Q: What does LDA on r2SCAN+rVV10 geometries give for a wurtzite-type Zn<sub>0.67</sub>Mg<sub>0.33</sub>O(0001) capacitor with Ta-terminated TaN(111) electrodes at zero bias (8 cation planes across the film, ordered cation sublattice with zigzag chains of the minority species, film's in-plane lattice imposed on NaCl-type TaN, no domain walls) (remark: not checked against measurements; an interface reacted; carriers spilled into the film in r2SCAN+rVV10, so barriers and fields reflect a pinned band edge, not the interface)?
A: The out-of-plane electric field in the film (negative if it opposes the polarization) is -2.2 MV/cm.

Task: estimate the PBEsol ΔSCF on HSE06 geometries result for a Hf atom (bonded to 6 O at 2.11 to 2.34 Å; 2.0 Å from the defect's centre; 4.0 Å into the orthorhombic Hf0.5Zr0.5O2 from the interface) at an O vacancy (charge 0; 3.0 Å into the orthorhombic Hf0.5Zr0.5O2 from the interface) in a stack of orthorhombic Hf<sub>0.5</sub>Zr<sub>0.5</sub>O<sub>2</sub>(100) film on an amorphous SiO<sub>2</sub> substrate (remark: atoms' shifts narrowly missed their lab check; one small model of the interface; the alloy is an ordered stand-in; the frozen core made Hf's shifts 21% too large in test molecules).
Answer: core-level Hf 4f binding-energy shift (relative to the mean line inside the orthorhombic Hf0.5Zr0.5O2 without the defect) -0.53 eV, initial-state part of the Hf 4f shift (relative to the mean line inside the orthorhombic Hf0.5Zr0.5O2 without the defect) -0.09 eV and final-state (screening) part of the Hf 4f shift (relative to the mean line inside the orthorhombic Hf0.5Zr0.5O2 without the defect) -0.44 eV

Q: What does ωB97M-V//ωB97X-D3(BJ) give for the dissociation of rearranged CClBrI<sub>2</sub>⁺ into CClBrI⁺ and I in the gas phase (remark: not checked against measurements)?
A: The dissociation energy at 0 K is 0.11 eV.

Q: What does HSE06 give for nitrogen incorporated in place of oxygen in an amorphous In-Ga-O network (In-to-Ga ratio of 1 to 1) (at an O site with original bond lengths of 1.84 and 1.86 Å (Ga–O) and 2.08 Å (In–O)) (remark: a learned potential made the glass; not checked against measurements, and a related check on crystals missed; one site in one model)?
A: The reaction energy of filling the O vacancy (negative if favourable) (from ½N2, charge 0 when empty and -1 when filled, Fermi level at the conduction band minimum) is 0.55 eV and the reaction energy of filling the O vacancy (negative if favourable) (from ½N2, charge +2 when empty and -1 when filled, Fermi level at the conduction band minimum) is 1.33 eV.